First-principles data

| formula | space group | functional | calculated min. direct gap [eV] |
|---|---|---|---|
| Bi2PTe3I2Br | Cm | DFT-HSE06 | 1.49 |